Computed values

crystal; symmetry; method; mixing energy relative to Li3VO4 and Li3SbO4 in the P2/c structure [meV per atom]
Li6VSbO8; No. 3; r²SCAN; 7.632